Relaxed structures from a DFT study of interstitial O near the interface of amorphous Al2O3 on amorphous InGaZn4O7

They can include metastable forms and reference structures, such as a clean host or a free molecule. Learned potentials proposed many of the starting structures, and made any amorphous part.

A periodic cell (Al52Ga11In11O156Zn44, charge -1, net moment 1 μB), relaxed in r2SCAN:
274
Lattice="11 0 0 0 11 0 0 0 25.5228" pbc="T T T"
Al 3.628 1.363 0.044
Zn 3.571 4.408 0.047
Zn 0.557 1.333 0.199
O 5.522 3.899 0.18
O 8.563 7.757 0.178
Al 10.688 4.586 0.35
Zn 2.25 6.976 0.378
Zn 10.52 7.907 0.441
Zn 5.089 8.643 0.381
Ga 6.659 0.512 0.52
O 7.021 9.743 0.585
In 7.564 5.822 0.668
O 3.211 8.849 0.796
Zn 8.622 2.318 1.446
O 2.989 5.607 1.444
O 6.006 7.203 1.438
O 3.945 1.88 1.707
O 10.424 1.556 1.832
O 6.875 1.373 2.133
O 7.749 3.994 2.07
O 10.847 4.476 2.14
O 0.865 7.603 2.087
In 7.741 8.457 2.123
In 5.688 3.197 2.286
Zn 4.457 6.521 2.392
Zn 1.348 5.704 2.582
O 8.692 6.604 2.573
Zn 2.349 8.902 2.63
Zn 10.714 10.892 2.804
Ga 3.033 0.951 3.047
O 9.527 9.363 2.956
O 1.66 10.681 3.006
Zn 0.323 2.779 3.163
O 4.844 4.875 3.335
Zn 10.46 7.669 3.517
O 3.776 7.907 3.622
In 8.922 4.819 3.651
O 6.935 9.582 3.655
O 2.147 2.433 3.8
O 4.393 10.982 3.804
Zn 6.296 0.624 3.855
O 5.485 2.512 4.384
O 1.93 5.461 4.447
Zn 5.248 8.948 4.442
Ga 8.628 10.011 4.607
O 10.174 3.356 4.697
In 3.4 3.84 4.689
O 10.255 0.162 4.786
Zn 5.707 5.744 4.849
O 0.886 8.348 4.833
O 9.932 6.288 5.045
Zn 2.579 7.301 5.072
O 7.537 5.013 5.28
Zn 0.959 10.285 5.261
O 7.651 0.436 5.362
O 6.317 7.382 5.571
Zn 4.276 0.528 5.682
In 0.354 4.813 5.748
O 8.889 8.626 5.797
Zn 9.406 1.586 5.907
Ga 8.087 6.85 5.923
O 2.424 0.233 6.132
O 4.637 4.644 6.112
In 6.436 3.229 6.197
O 5.031 9.761 6.194
O 1.829 3.586 6.622
In 10.714 7.908 6.6
O 3.235 7.734 6.824
Zn 6.612 10.805 6.909
O 5.375 1.46 7.018
Zn 1.521 1.649 6.977
O 8.186 2.472 7.158
Zn 5.327 8.164 7.26
O 0.548 6.139 7.437
O 0.741 9.513 7.363
Zn 2.816 9.614 7.386
O 10.696 1.508 7.538
O 8.719 6.865 7.731
Zn 4.68 5.113 7.998
O 6.247 4.033 8.229
Zn 2.337 6.772 8.204
O 6.688 9.597 8.406
Ga 1.98 3.822 8.499
O 5.58 6.76 8.539
Zn 0.001 10.846 8.543
Zn 4.254 1.185 8.579
Zn 9.71 2.861 8.558
O 2.54 2.077 8.769
Zn 7.004 2.356 8.831
Zn 7.291 5.594 8.897
O 3.825 10.3 8.909
Zn 10.243 5.701 8.977
O 3.095 5.124 9.09
In 8.263 8.48 9.128
O 0.405 3.968 9.416
O 8.796 4.448 9.395
O 9.466 10.108 9.58
O 2.321 7.699 9.828
O 5.695 1.373 9.934
O 8.587 2.008 10.079
Zn 5.654 10.219 10.09
O 1.102 10.92 10.14
O 10.427 7.129 10.266
O 7.5 7.04 10.408
Zn 5.484 7.264 10.408
In 2.793 9.571 10.656
Ga 8.545 0.319 10.781
In 2.098 1.653 10.845
Ga 1.083 7.206 11.071
Ga 8.432 3.651 11.168
O 4.719 8.827 11.242
Zn 10.725 9.782 11.213
O 3.637 3.146 11.263
Zn 3.462 5.059 11.256
O 7.19 10.271 11.297
Ga 5.369 2.46 11.411
O 6.604 3.882 11.382
Zn 0.395 4.368 11.402
Zn 8.936 6.945 11.741
O 3.28 0.251 11.811
O 9.616 4.934 11.903
O 4.918 6.121 11.943
O 1.698 5.724 12.045
O 1.17 8.78 12.008
O 9.826 0.251 12.105
O 0.724 2.592 12.103
O 9.377 8.664 12.588
O 8.554 2.529 12.816
Zn 6.463 5.324 12.787
Ga 10.247 1.779 12.936
Zn 4.643 7.813 13.004
Zn 7.699 9.573 13.035
O 5.382 1.611 13.053
Al 3.968 0.534 13.374
O 7.995 6.346 13.544
Zn 10.966 8.723 13.681
Zn 9.805 5.496 13.816
O 2.907 7.509 13.874
Zn 1.662 2.859 14.101
Al 1.914 5.954 14.062
O 6.254 8.325 14.085
Zn 4.561 3.039 14.2
O 3.038 4.443 14.241
O 3.051 1.632 14.334
O 0.586 4.499 14.272
O 4.168 10.004 14.3
O 6.342 4.13 14.405
O 0.214 6.906 14.354
Ga 7.875 3.059 14.471
O 0.022 1.636 14.56
O 7.209 10.573 14.642
O 1.215 9.846 14.708
Al 7.535 7.373 14.948
Al 2.773 8.967 14.871
O 9.275 4.079 14.963
Al 5.72 9.776 15.239
Al 0.368 0.199 15.518
O 8.902 8.031 15.848
O 7.839 1.889 15.906
Al 8.097 0.179 15.99
Al 10.764 3.895 15.96
O 1.966 6.049 16.032
O 9.752 10.553 15.955
Al 5.98 4.822 16.101
O 4.432 5.71 16.052
O 4.675 3.248 16.198
Al 3.075 4.424 16.17
O 6.88 6.4 16.238
Al 0.359 6.769 16.156
O 1.558 3.324 16.267
O 3.138 8.519 16.529
O 5.341 0.186 16.555
O 6.169 8.865 16.704
O 10.268 5.572 16.768
Al 9.753 9.064 16.935
O 0.984 0.598 17.033
O 0.369 8.313 17.035
O 7.431 4.199 17.075
Al 4.915 1.789 17.157
O 9.98 3.002 17.268
Al 3.504 6.518 17.389
Al 1.664 2.072 17.515
Al 8.067 2.598 17.571
Al 8.659 5.395 17.569
O 7.735 10.896 17.737
Al 6.45 7.457 17.791
Al 1.952 8.746 17.807
O 3.333 1.588 17.959
O 3.138 4.745 17.964
Al 6.056 10.208 17.959
O 6.239 2.323 18.268
O 5.025 6.606 18.451
O 7.808 6.601 18.587
O 2.422 7.263 18.603
O 9.558 9.451 18.677
O 2.215 10.089 18.868
O 8.894 1.869 19.042
O 1.178 2.944 18.975
Al 10.286 3.105 19.085
O 6.068 8.83 19.124
Al 8.951 0.117 19.222
O 9.188 4.565 19.153
O 5.079 0.117 19.317
Al 3.325 0.396 19.264
Al 2.547 4.194 19.504
Al 5.775 3.111 19.75
O 3.978 3.111 20.14
O 6.464 4.708 20.086
O 1.159 5.321 20.067
Al 5.205 5.95 20.078
Al 10.036 8.511 20.074
Al 8.195 5.638 20.164
O 0.759 8.424 20.197
O 10.71 0.256 20.308
Al 2.043 6.989 20.324
O 9.37 7 20.485
Al 1.205 10.163 20.454
O 3.587 5.592 20.645
Al 5.08 8.654 20.579
O 7.787 10.841 20.574
Al 6.117 0.338 20.81
O 2.482 0.437 20.831
O 10.556 3.047 20.947
O 3.346 8.349 20.985
O 5.935 2.053 21.169
O 5.872 7.16 21.211
Al 0.581 4.39 21.42
Al 10.76 1.452 21.678
O 9.534 9.198 21.658
O 5.337 10.003 21.672
Al 4.296 2.624 21.869
O 8.373 5.569 22.045
O 2.19 3.786 22.055
O 1.851 6.656 22.146
Al 9.043 7.315 22.201
Al 8.428 10.507 22.244
O 0.984 10.068 22.405
O 9.255 1.152 22.549
Al 3.295 5.346 22.511
Al 2.371 0.33 22.616
O 3.986 1.158 22.815
O 4.727 4.086 22.83
Al 2.992 8.08 22.755
O 1.082 1.629 22.953
O 10.796 4.828 22.97
O 7.646 7.95 23.02
O 6.871 0.315 23.062
Al 5.988 7.225 23.093
O 4.223 6.833 23.178
Al 8.966 4.594 23.347
O 10.448 7.503 23.296
O 7.562 3.388 23.411
Al 10.636 9.318 23.393
Al 5.101 10.58 23.398
O 3.29 9.848 23.505
Al 7.918 1.67 23.577
Al 0.834 6.368 23.664
Al 1.651 3.277 23.777
O 8.992 9.956 23.914
Al 6.049 4.224 24.013
O 2.288 5.105 24.1
O 5.769 8.871 24.11
O 6.543 5.887 24.225
O 1.952 7.875 24.236
Al 7.713 8.905 24.562
O 3.028 2.755 24.767
Al 2.135 9.576 25.017
O 5.059 0.419 25.11
O 0.401 3.167 25.113
O 9.079 4.741 25.133
O 0.311 9.543 25.114
O 8.037 1.497 25.304
O 0.35 6.151 25.434
O 2.185 0.333 25.489

A periodic cell (Al52Ga11In11O156Zn44, charge -1, net moment 1 μB), relaxed in r2SCAN:
274
Lattice="11 0 0 0 11 0 0 0 25.5228" pbc="T T T"
Al 3.613 1.339 0.016
Zn 3.535 4.386 0.048
Zn 0.548 1.323 0.197
O 5.495 3.889 0.17
O 8.542 7.725 0.156
Al 10.665 4.563 0.348
Zn 2.201 6.991 0.415
Zn 5.07 8.624 0.388
Ga 6.629 0.477 0.53
Zn 10.487 7.888 0.476
O 6.988 9.707 0.567
In 7.544 5.795 0.68
O 3.191 8.847 0.776
Zn 8.601 2.28 1.431
O 2.962 5.594 1.424
O 5.986 7.185 1.423
O 3.937 1.848 1.678
O 10.413 1.546 1.807
O 6.858 1.352 2.122
O 7.746 3.962 2.056
O 10.834 4.452 2.137
O 0.867 7.59 2.093
In 7.738 8.436 2.109
In 5.682 3.18 2.263
Zn 4.43 6.511 2.375
O 8.647 6.571 2.535
Zn 1.333 5.678 2.584
Zn 2.35 8.918 2.624
Zn 10.752 10.87 2.767
O 9.546 9.355 2.882
O 1.684 10.703 2.901
Ga 3.049 0.953 3.056
Zn 0.322 2.74 3.158
O 4.82 4.855 3.282
Zn 10.477 7.703 3.543
In 8.945 4.797 3.619
O 3.787 7.931 3.582
O 6.956 9.643 3.581
O 2.155 2.434 3.785
Zn 6.282 0.666 3.892
O 4.384 10.994 3.855
O 5.52 2.539 4.351
O 1.955 5.473 4.43
Zn 5.287 8.967 4.367
Ga 8.635 10.051 4.534
O 10.273 0.18 4.726
O 10.191 3.337 4.69
In 3.409 3.83 4.692
Zn 5.744 5.696 4.761
O 0.89 8.387 4.848
O 9.97 6.27 4.971
Zn 2.572 7.331 5.021
O 7.702 0.479 5.329
O 7.571 5.006 5.251
O 6.328 7.365 5.411
Zn 0.901 10.307 5.36
O 8.914 8.61 5.641
In 0.377 4.805 5.716
Zn 4.265 0.397 5.78
Ga 8.089 6.869 5.835
Zn 9.446 1.603 5.885
O 4.675 4.655 6.07
O 5.268 9.766 6.144
O 2.409 0.196 6.204
In 6.462 3.228 6.174
O 1.869 3.584 6.586
In 10.684 7.899 6.59
O 3.244 7.831 6.746
Zn 6.739 10.844 6.939
O 5.411 1.469 6.987
Zn 1.569 1.667 7.028
O 8.223 2.485 7.148
Zn 5.279 8.13 7.081
O 0.587 6.146 7.38
O 0.584 9.581 7.37
O 10.727 1.524 7.528
O 8.769 6.937 7.628
Zn 2.63 9.571 7.571
Zn 4.729 5.119 7.962
Zn 2.403 6.779 8.111
O 6.296 4.076 8.193
O 5.644 6.819 8.388
Zn 4.274 1.262 8.543
Zn 9.74 2.902 8.54
Ga 1.99 3.896 8.464
O 6.946 9.766 8.507
Zn 0.018 10.935 8.648
O 2.587 2.181 8.827
Zn 7.068 2.408 8.804
Zn 7.328 5.695 8.822
O 3.865 10.391 8.835
Zn 10.251 5.726 8.906
O 3.13 5.202 8.978
In 8.535 8.562 9.148
O 0.372 3.982 9.311
O 8.784 4.528 9.347
O 2.185 8.104 9.458
O 9.571 10.255 9.778
O 5.726 1.469 9.903
O 10.335 7.304 10.039
O 8.613 2.12 10.104
Zn 5.833 10.379 10.067
O 1.176 0.093 10.231
Zn 5.612 7.537 10.164
O 7.56 7.168 10.332
In 2.875 9.751 10.624
Ga 1.051 7.405 10.732
Ga 8.614 0.471 10.911
In 2.144 1.825 10.937
Ga 8.417 3.767 11.134
O 4.798 8.998 11.121
Ga 5.416 2.566 11.348
Zn 0.404 4.47 11.317
O 3.708 3.263 11.373
O 6.596 3.994 11.375
Zn 3.52 5.247 11.378
O 1.686 5.852 11.438
Zn 10.848 10.074 11.461
O 7.203 10.512 11.464
O 5.103 6.415 11.646
Zn 8.918 6.99 11.742
O 3.479 0.429 11.782
O 9.614 5.033 11.84
O 1.265 8.817 11.912
O 0.733 2.761 12.187
O 9.849 0.494 12.268
O 9.465 8.681 12.583
Zn 6.334 5.361 12.838
Zn 4.833 8.015 12.844
O 8.45 2.66 12.857
O 5.662 1.705 13.075
Zn 7.842 9.628 13.062
Ga 10.192 2.093 13.192
O 4.247 5.261 13.337
Al 4.173 0.648 13.356
O 7.944 6.271 13.598
Zn 0.16 8.452 13.579
Zn 9.719 5.406 13.813
Zn 4.327 3.38 13.992
O 3.239 7.674 13.972
Ga 7.154 2.396 14.126
Zn 1.578 2.688 14.132
O 6.365 8.408 14.072
O 3.259 1.773 14.26
O 4.282 10.127 14.266
O 10.415 3.75 14.447
O 6.292 4.012 14.442
O 0.048 6.736 14.359
O 0.2 1.339 14.504
O 2.561 4.338 14.572
Al 3.15 6.051 14.626
O 7.218 10.708 14.614
O 1.249 9.713 14.675
Al 2.891 9.124 14.905
Al 7.5 7.322 14.976
Al 5.787 9.812 15.232
Al 0.35 10.98 15.522
O 7.845 1.896 15.816
O 9.706 10.402 15.94
Al 8.134 0.18 16.01
O 4.272 5.596 16.031
O 8.834 7.835 16.01
Al 10.757 3.757 16.143
Al 5.954 4.723 16.081
Al 0.335 6.72 16.073
O 2.025 6.232 16.17
O 6.63 6.388 16.169
O 4.623 3.208 16.268
O 1.441 3.167 16.43
Al 3.004 4.108 16.355
O 5.347 0.174 16.57
O 3.186 8.791 16.569
O 10.258 5.433 16.708
O 6.265 8.886 16.681
O 7.47 4.211 17.027
O 0.339 8.241 17.048
Al 9.712 8.954 16.977
O 0.898 0.413 17.074
Al 4.853 1.734 17.192
O 9.858 2.887 17.319
Al 7.985 2.561 17.543
Al 3.395 6.324 17.523
Al 8.679 5.374 17.611
Al 1.539 1.873 17.65
Al 6.371 7.409 17.74
O 7.726 10.947 17.749
Al 1.945 8.751 17.78
O 3.263 1.502 17.991
Al 6.053 10.189 17.964
O 3.039 4.616 18.063
O 6.2 2.337 18.24
O 4.987 6.465 18.419
O 7.746 6.565 18.548
O 2.423 7.278 18.632
O 9.512 9.437 18.692
O 2.186 10.044 18.93
O 8.769 1.877 19.122
O 1.076 2.829 19.068
O 5.935 8.765 19.068
Al 8.925 0.114 19.246
Al 10.179 3.053 19.173
O 9.188 4.579 19.178
O 5.097 0.12 19.334
Al 3.33 0.322 19.32
Al 2.492 4.1 19.658
Al 5.774 3.064 19.763
O 6.448 4.666 20.093
O 1.099 5.303 20.064
Al 5.175 5.894 20.082
Al 9.996 8.507 20.087
O 3.974 3.03 20.173
Al 8.14 5.632 20.172
O 0.712 8.398 20.233
O 10.68 0.259 20.308
Al 1.98 6.984 20.334
O 9.286 7.01 20.469
Al 1.173 10.139 20.488
O 3.557 5.526 20.643
Al 5.026 8.607 20.574
O 7.764 10.761 20.577
Al 6.12 0.294 20.864
O 2.466 0.403 20.867
O 10.457 3.048 21.013
O 3.306 8.302 20.995
O 5.965 2.022 21.183
O 5.843 7.119 21.188
Al 0.491 4.409 21.434
Al 10.729 1.438 21.702
O 9.528 9.181 21.676
O 5.296 9.95 21.664
Al 4.341 2.562 21.893
O 2.118 3.787 21.995
O 8.35 5.55 22.04
O 1.818 6.623 22.145
Al 9.017 7.295 22.204
Al 8.407 10.464 22.256
O 0.942 10.069 22.427
Al 3.257 5.31 22.505
O 9.221 1.112 22.553
Al 2.344 0.309 22.652
O 3.985 1.112 22.823
O 4.699 4.05 22.825
Al 2.97 8.037 22.764
O 1.063 1.626 22.944
O 6.833 0.28 23.019
O 10.748 4.834 22.99
O 7.612 7.945 22.993
Al 5.964 7.195 23.086
O 4.202 6.787 23.163
O 10.422 7.481 23.293
O 7.526 3.362 23.401
Al 8.923 4.576 23.356
Al 10.605 9.293 23.412
Al 5.069 10.52 23.402
O 3.266 9.801 23.489
Al 7.876 1.642 23.564
Al 0.806 6.347 23.678
Al 1.629 3.261 23.759
O 8.96 9.93 23.926
Al 6.022 4.208 24.013
O 2.253 5.064 24.077
O 5.734 8.829 24.1
O 6.538 5.864 24.205
O 1.929 7.838 24.236
Al 7.684 8.87 24.559
O 3.021 2.737 24.736
Al 2.108 9.549 25.003
O 5.037 0.374 25.1
O 0.39 3.155 25.102
O 9.052 4.708 25.137
O 0.288 9.506 25.125
O 7.993 1.461 25.286
O 2.16 0.325 25.383
O 0.323 6.133 25.442

A periodic cell (Al52Ga11In11O156Zn44, charge -1, net moment 1 μB), relaxed in r2SCAN:
274
Lattice="11 0 0 0 11 0 0 0 25.5228" pbc="T T T"
Al 3.61 1.355 0.049
Zn 3.551 4.402 0.055
Zn 0.546 1.335 0.215
O 5.51 3.905 0.179
O 8.543 7.743 0.166
Al 10.673 4.579 0.36
Zn 2.215 6.987 0.405
Zn 5.072 8.632 0.385
Ga 6.633 0.5 0.523
Zn 10.496 7.905 0.46
O 6.992 9.73 0.574
In 7.546 5.807 0.677
O 3.195 8.852 0.792
Zn 8.6 2.311 1.436
O 2.974 5.607 1.443
O 5.991 7.195 1.431
O 3.934 1.879 1.705
O 10.409 1.569 1.83
O 6.853 1.378 2.12
O 7.746 3.988 2.079
O 10.843 4.475 2.149
O 0.863 7.605 2.089
In 7.733 8.448 2.115
In 5.677 3.205 2.289
Zn 4.438 6.528 2.397
Zn 1.342 5.703 2.602
O 8.676 6.598 2.56
Zn 2.349 8.914 2.639
Zn 10.725 10.892 2.779
O 9.534 9.368 2.905
O 1.665 10.697 2.977
Ga 3.032 0.966 3.065
Zn 0.319 2.774 3.177
O 4.839 4.884 3.328
Zn 10.464 7.694 3.537
O 3.782 7.929 3.62
O 6.938 9.615 3.614
In 8.938 4.824 3.654
O 4.387 0.001 3.827
O 2.149 2.45 3.81
Zn 6.281 0.651 3.86
O 5.484 2.537 4.387
Zn 5.265 8.972 4.431
O 1.951 5.485 4.454
Ga 8.626 10.044 4.555
O 10.189 3.362 4.717
In 3.408 3.853 4.717
O 10.262 0.175 4.752
Zn 5.725 5.757 4.823
O 0.893 8.364 4.841
O 9.963 6.285 5.026
Zn 2.59 7.331 5.083
O 7.67 0.476 5.318
O 7.556 5.04 5.28
Zn 0.944 10.293 5.267
O 6.322 7.406 5.529
Zn 4.281 0.528 5.722
O 8.913 8.633 5.696
In 0.383 4.83 5.762
Zn 9.411 1.603 5.878
Ga 8.09 6.889 5.899
O 2.419 0.224 6.118
O 4.664 4.684 6.11
In 6.444 3.257 6.202
O 5.14 9.812 6.177
O 1.874 3.611 6.623
In 10.698 7.919 6.607
O 3.259 7.808 6.821
Zn 1.529 1.674 6.933
Zn 6.67 10.899 6.918
O 5.368 1.508 7.034
O 8.174 2.449 7.151
Zn 5.339 8.23 7.233
O 0.595 6.176 7.431
O 0.718 9.53 7.378
Zn 2.771 9.654 7.434
O 10.707 1.504 7.513
O 8.783 6.973 7.69
Zn 4.756 5.207 7.985
O 6.31 4.108 8.212
Zn 2.367 6.83 8.203
O 6.788 9.733 8.441
Zn 9.741 2.878 8.49
Ga 2.095 3.81 8.525
O 5.678 6.855 8.501
Zn 4.27 1.228 8.625
Zn 0.026 10.873 8.575
O 2.497 2.013 8.707
Zn 7.022 2.424 8.858
Zn 7.382 5.65 8.89
O 3.858 10.329 8.895
O 3.152 5.2 9.037
Zn 10.375 5.708 8.997
In 8.345 8.567 9.122
O 8.905 4.488 9.288
O 0.518 3.977 9.442
O 9.557 10.15 9.672
O 2.414 7.766 9.84
O 5.732 1.43 9.975
O 8.66 2.05 10.042
Zn 5.771 10.343 10.11
O 1.155 10.9 10.178
O 10.521 7.132 10.288
Zn 5.6 7.413 10.349
O 7.611 7.103 10.379
O 3.566 3.108 10.72
In 2.897 9.64 10.682
Ga 8.641 0.402 10.836
In 2.02 1.647 10.873
Ga 8.525 3.675 11.088
Ga 1.171 7.263 11.07
O 6.729 3.934 11.202
Zn 3.569 5.135 11.228
O 4.832 8.969 11.245
O 7.293 10.336 11.343
Ga 5.376 2.595 11.408
Zn 0.517 4.399 11.4
Zn 10.799 9.909 11.38
Zn 9.017 6.938 11.734
O 3.391 0.369 11.848
O 9.696 4.918 11.83
O 5.037 6.316 11.842
O 1.794 5.775 12.061
O 1.258 8.812 12.06
O 9.896 0.431 12.162
O 0.77 2.658 12.204
O 4.516 3.896 12.49
O 9.463 8.647 12.646
Zn 6.359 5.198 12.737
O 8.466 2.581 12.845
Zn 4.779 7.903 12.964
Zn 7.796 9.575 13.035
O 5.682 1.53 13.1
Ga 10.207 1.989 13.158
Al 4.143 0.532 13.41
O 8.007 6.226 13.548
Zn 0.072 8.559 13.694
Zn 9.634 5.244 13.787
O 3.058 7.514 13.897
Al 2.032 6.065 14.035
Ga 7.12 2.379 14.092
O 6.391 8.328 14.108
Zn 1.619 2.631 14.164
Zn 4.3 3.212 14.222
O 2.593 4.401 14.339
O 0.256 6.639 14.253
O 4.269 9.958 14.312
O 3.221 1.58 14.406
O 10.452 3.69 14.415
O 6.351 4.067 14.412
O 0.216 1.246 14.461
O 7.256 10.631 14.617
Al 7.604 7.274 14.938
Al 2.898 8.914 14.945
O 1.27 9.61 14.858
Al 5.826 9.752 15.245
Al 0.393 10.98 15.579
O 7.814 1.886 15.777
O 9.071 7.799 15.836
Al 8.159 0.185 15.988
O 4.356 5.665 16.02
O 9.733 10.406 15.972
Al 10.731 3.737 16.122
Al 5.929 4.768 16.067
O 1.863 6.072 16.079
Al 0.198 6.703 16.077
O 4.605 3.239 16.188
Al 2.916 4.444 16.184
O 6.846 6.368 16.229
O 1.458 3.247 16.319
O 5.331 0.145 16.558
O 10.12 5.399 16.611
O 3.216 8.439 16.606
O 6.381 8.896 16.708
Al 9.733 8.947 16.976
O 0.901 0.513 17.1
Al 4.827 1.758 17.109
O 7.391 4.151 17.056
O 0.337 8.191 17.092
O 9.838 2.845 17.282
Al 3.493 6.495 17.394
Al 7.946 2.512 17.541
Al 1.6 1.984 17.569
Al 8.56 5.364 17.561
O 7.743 0.019 17.736
Al 6.425 7.447 17.788
Al 1.937 8.659 17.829
O 3.278 1.525 17.958
O 3.068 4.717 17.964
Al 6.083 10.234 17.976
O 6.152 2.302 18.218
O 5.021 6.554 18.43
O 7.785 6.601 18.581
O 2.433 7.212 18.644
O 9.474 9.423 18.679
O 2.214 10.029 18.864
O 1.087 2.918 18.977
O 8.762 1.902 19.136
Al 10.181 3.068 19.13
O 9.185 4.585 19.125
O 5.988 8.813 19.087
O 5.082 0.115 19.335
Al 8.934 0.137 19.25
Al 3.324 0.336 19.269
Al 2.501 4.176 19.513
Al 5.737 3.087 19.721
O 3.94 3.092 20.125
O 6.446 4.683 20.063
O 1.123 5.3 20.081
Al 5.181 5.924 20.072
Al 9.998 8.501 20.076
Al 8.175 5.624 20.165
O 0.723 8.406 20.179
O 10.672 0.253 20.278
Al 2.017 6.964 20.343
Al 1.178 10.14 20.441
O 9.333 6.991 20.485
O 3.564 5.571 20.648
Al 5.039 8.637 20.573
O 7.752 10.792 20.571
O 2.446 0.416 20.813
Al 6.1 0.331 20.858
O 10.505 3.034 20.974
O 3.31 8.334 20.995
O 5.912 2.056 21.154
O 5.847 7.145 21.193
Al 0.548 4.37 21.434
Al 10.735 1.429 21.685
O 9.519 9.187 21.66
O 5.3 9.977 21.673
Al 4.273 2.617 21.858
O 8.356 5.548 22.041
O 2.165 3.77 22.05
O 1.826 6.641 22.154
Al 9.022 7.296 22.205
Al 8.397 10.477 22.243
O 0.943 10.071 22.385
O 9.226 1.121 22.54
Al 3.273 5.33 22.515
Al 2.344 0.318 22.605
O 3.962 1.142 22.787
O 4.707 4.075 22.823
Al 2.971 8.063 22.765
O 1.061 1.619 22.947
O 6.832 0.312 23.02
O 10.771 4.821 22.979
O 7.619 7.947 23.003
Al 5.966 7.212 23.085
O 4.205 6.817 23.173
O 10.428 7.492 23.292
O 7.54 3.373 23.408
Al 8.943 4.579 23.355
Al 10.608 9.307 23.392
Al 5.065 10.559 23.398
O 3.255 9.839 23.498
Al 7.892 1.654 23.566
Al 0.813 6.356 23.676
Al 1.639 3.266 23.781
O 8.958 9.942 23.912
Al 6.03 4.217 24.01
O 2.267 5.09 24.099
O 5.741 8.857 24.102
O 6.535 5.878 24.21
O 1.933 7.863 24.242
Al 7.686 8.886 24.56
O 3.025 2.746 24.759
Al 2.111 9.57 25.02
O 5.037 0.411 25.097
O 0.394 3.164 25.117
O 9.061 4.721 25.14
O 0.288 9.534 25.106
O 8.011 1.475 25.291
O 0.325 6.147 25.44
O 2.164 0.331 25.476
